B3LYP-D4/C-PCM predicts that the third transition state in the aqueous cleavage of the Si-N bond of Si(OH)3-NHSiH3 (a cluster model of silicon nitride) by acid hydrolysis with H3O⁺ (3 further explicit waters, etchant at 1 mol/L, associative path; at this point: Si-N breaks) has a d(Si–N) for the bond to the leaving group of 2.397 Å and an imag. freq. (abs. value) of 185 1/cm. HSE gives an O vacancy with 2 N in place of 2 O beside it near the interface of amorphous SiO2 on amorphous InGaZnO4 (model 2) (0.5 Å into the amorphous InGaZnO4 from interface 1) (remark: one site in one model) a total spin magnetization in charge state +2 of 0.00 Bohr magnetons. harmonic transition-state theory on rev-vdW-DF2 gives CHCHCHC* → CCHCHC* + H* on Al/Ni-terminated NiAl(110) (remark: this method missed its lab check on barriers) a 200 °C forward rate constant, log10(k/s⁻¹) of 6.5, a 300 °C forward rate constant, log10(k/s⁻¹) of 7.7, a 400 °C forward rate constant, log10(k/s⁻¹) of 8.5 and a log10 of the reverse reaction rate per site in s⁻¹ at unit coverages and 300 °C of 8.9. r2SCAN+rVV10 on rev-vdW-DF2 geometries gives an ordered monolayer of the alcohol C8H18O (R-OH → RO* + H*, R = octyl, H* on a surface anion) on bare (0001)-oriented α-Al2O3 substrate (Γ = 3.41 molecules nm⁻², 2/cell) (remark: not checked against measurements; protons moved, so the layer isn't quite the equation's product; a surface atom has sunk, which raises the work function, and another form may be as low) a monolayer formation energy per molecule from the uncoated substrate and the vapor (negative values favorable) of -2.41 eV. r²SCAN predicts that an In atom (neighbours O at 2.09, 2.12, 2.16, 2.23 and 2.24 Å; nearest metal Ga at 3.16 Å; 4.3 Å from the defect) at an O vacancy (charge +1; the missing O was bonded to 1 In and 2 Ga; nearest metals Ga at 1.8 Å, Ga at 2.1 Å, In at 2.3 Å, In at 3.1 Å and In at 3.5 Å) in amorphous In-Ga mixed oxide with a molar In-to-Ga ratio of 2:1 (remark: a learned potential made the glass; it may ionize in a larger cell; this form is never the stable one in HSE06) has an integrated s spin density within the atom's PAW sphere of 0.004 electrons, a p-electron spin moment of the atom within its PAW sphere of 0.000 electrons and a spin-up minus spin-down d occupation in the atom's PAW sphere of 0.000 electrons. r2SCAN+rVV10 gives a short-circuited Pd(001)/KNbO3(001)/Pd(001) capacitor with a tetragonal P4mm film (16 cation planes thick, ending in NbO2 below and KO above, fcc Pd strained to fit the film, abrupt single-domain model, polarized toward the top interface, at the interface that the polarization points away from) (remark: not checked against measurements) an interlayer spacing between the last cation layer of the film and the first electrode layer of 2.29 Å, an electrode rumpling (first atomic layer) of 0.00 Å, a net charge of the nearer electrode half by Bader partitioning, normalised to interface area of 0.01 e/nm², a mean Bader charge q_Bader of the film's outermost O of -1.17 e and a z(outermost O) − z(outermost cations) in the film (z pointing outward) of 0.10 Å. r²SCAN predicts that a Zn atom (bonded to 4 O; 2.69 Å from the defect) at interstitial H (charge +1; as a hydroxyl; nearest metals Ga at 2.5 Å, Zn at 2.6 Å, Zn at 2.6 Å, Zn at 2.7 Å and Zn at 2.7 Å) in amorphous multicomponent oxide with In, Ga and Zn cations in a mole ratio of 1:3:2 (remark: not checked against measurements; a learned potential made the glass; without the cell's charged background, about 0.2 eV higher per unit of positive charge; with the core hole its sign may differ) has an initial-state ΔBE(Zn 1s) vs. the Zn mean in the defect-free film of 0.74 eV and an initial-state Zn 1s core-level shift (CLS) from the same atom's binding energy in the pristine structure of 0.23 eV. HSE06 on r2SCAN geometries gives a Ga atom (bonded to 5 O; to 4 O without the defect; 2.37 Å from the defect) at interstitial H (charge -1; as a hydroxyl; nearest metals Ga at 2.4 Å, In at 2.6 Å, Ga at 2.7 Å, Ga at 2.9 Å and Zn at 3.1 Å) in amorphous InGaZnO4 generated with a cooling rate of 3 K/ps (remark: such values missed their lab check; a learned potential made the glass; metals trap two of the electrons, and in HSE06 such forms are almost never as stable as charge +1) a nuclear quadrupole coupling constant C_Q of ⁷¹Ga of -19.2 MHz. r2SCAN+rVV10 on rescaled rev-vdW-DF2 geometries predicts that Ru in place of one Si atom in the top plane of the Si-terminated IrSi(011) surface (axes b < a < c) (remark: the same calculation in rev-vdW-DF2 missed its lab check on pure metals) has a substitutional formation energy E_form (Ru supplied by solid ruthenium, Si removed to solid silicon) of 3.01 eV. B2GP-PLYP-D3(BJ)//ωB97X-D3(BJ) predicts that the gas-phase dissociative ionization e⁻ + AlCl2(NMe3) → AlCl(NMe3) + Cl⁺ + 2 e⁻ (remark: not checked against measurements) has a thermodynamic threshold energy at 0 K of 16.67 eV. RPBE//r2SCAN+rVV10 gives the reaction O-H* + O-Hf(OH)3* → (O)2Hf(OH)2* + H2O (condensation; following O-H* + HfCl4 → O-HfCl3* + HCl and then O-HfCl3* + H2O → O-HfCl2(OH)* + HCl and then O-HfCl2(OH)* + H2O → O-HfCl(OH)2* + HCl and then O-HfCl(OH)2* + H2O → O-Hf(OH)3* + HCl; the grafted Hf is bonded to two O and one OH of the surface) on monoclinic HfO2(-111) with hydroxyl coverages of 2.3 OH/nm² (terminal) and 2.3 OH/nm² (bridging) (A = 1.31 nm² per surface cell) (remark: not checked against measurements) an activation energy of 0.80 eV, a backward barrier from the adsorbed products of 0.32 eV and a ΔE‡_overall, largest rise from any state to a subsequent one, desorption step included of 0.94 eV. r²SCAN gives an O atom (neighbours Ga at 1.80 Å (which has 4 O), Ga at 1.85 Å (5 O), Ga at 1.93 Å (5 O)) in amorphous In-Ga mixed oxide with a molar In-to-Ga ratio of 1:5 (defect-free, melt-quenched sample 1) (remark: not checked against measurements; a learned potential made the glass) an initial-state ΔBE(O 1s) vs. the O mean in the defect-free film of -0.35 eV. HSE06 (partly with r2SCAN force constants) + T-matrix gives interstitial Ni in diamond-cubic Ge (space group Fd-3m) (neutral) (remark: not checked against measurements; rough, as an atom is too loosely held to be harmonic) a phonon-scattering resonance frequency f_res of 1.6 THz. HSE06-D3(BJ) on r2SCAN+rVV10 geometries gives 2L SnSe2 with antiparallel AbC-AcB stacking order (biaxially strained by -2%, stacking written from the bottom layer up, anion sites capitalized) (remark: not checked against measurements) an electrostatic potential jump from the vacuum below to the vacuum above of 9.1 mV. LDA predicts that Ruddlesden-Popper Sr2HfO4 ((001) film at 0% biaxial strain, space group P42/ncm, the ideal Ruddlesden-Popper cell's axes a ≤ b) (remark: the same calculation in PBEsol on the r2SCAN+rVV10 structure missed its lab check) has an a-axis high-frequency permittivity ε∞ of 4.12, a relative permittivity at optical frequencies for E ∥ b of 4.12 and an ε∞ (E ∥ c) of 4.09. GGA-PBEsol predicts that polar o-HfO2 co-doped on the cation sublattice with In (3.12%) and Nb (3.12%) (fully relaxed Hf30InNbO64 supercell, one special quasi-random structure) has a direction-averaged clamped-strain static permittivity of 22.8, a clamped static relative permittivity along a (long axis) of 20.4, a low-frequency dielectric constant along [010], clamped cell of 25.2 and a static dielectric constant parallel to the polarization axis c at constant strain of 22.8. scalar-relativistic r2SCAN gives a single gas-phase pair of neutral I and Cs atoms (lowest electronic state found, interaction energy divided by the bare nuclear Coulomb repulsion) (remark: not checked against measurements) an interatomic screening function at 2.4 Å separation of 2.71e-05, an interatomic screening function at 2.6 Å separation of -0.000108 and an interatomic screening function at 2.8 Å separation of -0.000195. transition-state theory on optB88-vdW//r2SCAN+rVV10 (no better than guessing on published processes) gives the initial uptake of (benzene)(1,3-cyclohexadiene)ruthenium with no inhibitor on amorphous Si3N4 with 4.3 NH2 and 4.3 NH per nm² versus amorphous SiO2 with 4.1 OH per nm² (precursor at 10 Pa) (remark: r2SCAN+rVV10 missed its lab check on sticking probabilities; first steps on ideal surfaces, not a film's selectivity; one patch of a glass that a learned potential made; the limits are for a further step that takes 1 s or no time; the slab has a lower form; this approach missed its lab check on selectivity; uptake on Si3N4 may be too low; uptake on SiO2 may be too low) a lower bound of log10 of the Si3N4-to-SiO2 uptake-rate ratio at 150 °C of -17.1, a lower bound of log10 of the Si3N4-to-SiO2 uptake-rate ratio at 250 °C of -16.9, a lower bound of log10 of the Si3N4-to-SiO2 uptake-rate ratio at 350 °C of -15.6, an upper limit of lg(R_Si3N4/R_SiO2) at T = 150 °C of -10.7, an upper limit of lg(R_Si3N4/R_SiO2) at T = 250 °C of -5.9 and an upper limit of lg(R_Si3N4/R_SiO2) at T = 350 °C of -2.6. r2SCAN+rVV10 predicts that an unsupported 8-cation-layer (001) slab cleaved from ferroelectric o-Hf0.5Zr0.5O2 (Pca21) (spontaneous polarization along c, Hf and Zr on alternating atomic planes, 1 × 2 lateral cell, positive face gains and negative face loses 1 O²⁻ per 53 Å²) (remark: not checked against measurements) has a tensile surface stress along the 5.04 Å in-plane lattice vector (compression negative) of 1.26 N/m, a surface stress τ transverse to the 5.04 Å unit-cell edge (τ > 0 tensile) of 1.09 N/m and an absolute value of the shear surface stress τxy with x parallel to the 5.04 Å lattice vector of 0.01 N/m. r²SCAN gives an H atom (neighbours Zn at 1.63 Å (which has 3 O), Zn at 1.69 Å (3 O); nearest O at 2.29 and 2.58 Å) at an O vacancy holding one H (charge -1; as H on metal; the missing O was bonded to 4 Zn; nearest metals Zn at 1.6 Å, Zn at 1.8 Å, Zn at 1.9 Å, Zn at 2.1 Å and Zn at 2.9 Å) in amorphous Ga-Zn mixed oxide with a molar Ga-to-Zn ratio of 1:2 (remark: such values missed their lab check, which had only other elements; a learned potential made the glass; it may ionize in a larger cell; metals trap two of the electrons, and in HSE06 such forms are almost never as stable as charge +1) a ²H QCC (C_Q) of -0.050 MHz and an EFG asymmetry parameter η of 0.79. r2SCAN+rVV10 gives a surface N atom (bonded to 2 H and Si, and to Al of the adsorbate; donating an H bond to N; level with the adsorbate-free surface's top heavy atom) beside intact adsorbed AlMe2(OiPr) on β-Si3N4(0001) surface with 6.0 NH2 and 6.0 NH groups per nm² (adsorbate coverage of 0.67 per nm²) a smallest bonded N–H distance of 1.02 Å, a d_max(N–H) of 1.03 Å, a bonded N–Si distance of 1.79 Å, a N(surface)-Al(adsorbate) bond distance of 1.99 Å and a d(H···N) of the donated H-bond of 1.97 Å. HISS predicts that N_O in amorphous In-Ga-Zn-O (In:Ga:Zn = 2:3:1) (O site originally coordinated by two Ga at 1.84 and 1.85 Å and one In at 2.16 Å) (remark: a learned potential made the glass; not checked against measurements, and a related check on crystals missed; one site in one model) has a transition level ε(+1/-1) measured down from the CBM of 1.83 eV and a transition level ε(+1/-1) measured from the VBM of 1.87 eV. scalar-relativistic ωB97M-V predicts that a single gas-phase pair of neutral La and Hf atoms (lowest-energy electronic solution found, head-on encounter, energy as ECM) (remark: not checked against measurements) has a r_min(E = 1000 eV) of 0.750 Å and a r_min(E = 3000 eV) of 0.554 Å. CCSD(T)//ωB97X-D3(BJ) predicts that the ZrClBr2⁺ + Cl + 2e⁻ channel in electron ionization of gaseous ZrCl2Br2 (remark: not checked against measurements) has a thermodynamic threshold energy at 0 K of 12.63 eV. optB88-vdW//rev-vdW-DF2 predicts that the reaction Ni(CH2CHCH)* → Ni* + CH2CHCH* on Ni-terminated δ-Ni2Si(100) (axes b < a < c) (remark: this method puts whole depositions too far uphill) has a reaction energy E_rxn, non-interacting separate adsorbates of 0.01 eV. rev-vdW-DF2 gives an ordered monolayer of the thiol C11H24S (R-SH → RS* + ½ H2, R = undecyl) on bare Mo(110) surface (Γ = 3.58 molecules nm⁻², 1/cell) (remark: this kind of calculation missed its lab check) a monolayer height, measured from the uncoated surface's highest atom to the molecules' highest atom with H omitted of 11.7 Å. optB88-vdW on rev-vdW-DF2 geometries predicts that an ordered monolayer of the carboxylic acid C19H38O2 (R-COOH → RCOO* + ½ H2, R = octadecyl) on bare W(110) surface (Γ = 4.04 molecules nm⁻², 2/cell) (remark: not checked against measurements; noisy by about 0.05 eV) has a work function of the bare surface of 5.06 eV. LDA gives Mg-Ta co-doped wurtzite AlN with 4.17% Mg and 2.08% Ta on the cation sites (fully relaxed, single Al45Mg2TaN48 SQS, single domain) (remark: not checked against measurements) a stiffness coefficient C11 of 378 GPa, a stiffness coefficient C12 of 142 GPa, a stiffness coefficient C13 of 115 GPa, a stiffness coefficient C33 of 339 GPa and a stiffness coefficient C44 of 111 GPa. transition-state theory on rev-vdW-DF2//r2SCAN+rVV10 gives the reaction O-[C3H9Si]* + MoO2Cl2 → O-MoOCl2(O[C3H9Si])* at a full inhibitor layer of (dimethylamino)trimethylsilane (bound by SiMe3(NMe2) + H* → SiC3H9* + C2H7N; 3.9 per nm²), less one molecule per cell, on amorphous Ta2O5 with 4.7 OH per 100 Å² of surface (in-plane cell area 1.27 nm², pressure of the gas 10 Pa) (remark: not checked against measurements; one patch of a glass that a learned potential made; the product can fall back, so it assumes a further step that takes 1 s; the slab has a lower form; with estimated vibrations) a base-10 logarithm of the per-site net rate in s⁻¹ at 250 °C, assuming no competing reactions of -13.2, a base-10 logarithm of the per-site net rate in s⁻¹ at 400 °C, assuming no competing reactions of -11.6 and a base-10 logarithm of the per-site net rate in s⁻¹ at 550 °C, assuming no competing reactions of -11.9. r²SCAN predicts that GaN (space group P63mc) (wurtzite structure, in shear on (0001) along [1-100], other stresses relaxed) has an energy increase ΔE relative to the unsheared crystal at 21% shear strain of 141.8 meV per atom, an energy increase ΔE relative to the unsheared crystal at 24.5% shear strain of 188.4 meV per atom, an energy increase ΔE relative to the unsheared crystal at 28% shear strain of 238.6 meV per atom, an energy increase ΔE relative to the unsheared crystal at 31.5% shear strain of 291.4 meV per atom, an energy increase ΔE relative to the unsheared crystal at 33.3% shear strain of 319.0 meV per atom and an energy increase ΔE relative to the unsheared crystal at 35% shear strain of 344.7 meV per atom. r2SCAN+rVV10 gives anatase TiO2 with 1 Y for Ti and 1 V for Ti in 8 formula units (lowest arrangement found, stress-free) (remark: this method missed its lab check; functionals give different forms of the rutile cell; these methods wrongly put other TiO2 phases below rutile) an energy relative to rutile of -9.2 meV per formula unit. ωB97M-V/C-PCM//B3LYP-D4 gives the aqueous cleavage of the Si-H bond of Si(SiH3)(NH2)(OH)-H (a cluster model of silicon with nitrogen) by HF2⁻ (with 3 extra explicit water molecules and 1 M etchant, via an associative route) (remark: this method missed its lab check; the change with temperature is unreliable; probably overstates the barrier, as another protonated group would leave first) a per-bond log10 TST rate (rate in s⁻¹) for 1 M etchant at T = 80 °C of 3.2.